Simulation summary

r2SCAN + SOC run on Mg3ZnO4 (Pm-3m) finished: r2SCAN+SOC band gap = 3.05 eV
r2SCAN + SOC run on monoclinic C9H7Br2NO2 (Cc, #9) finished: r2SCAN+SOC band gap = 3.60 eV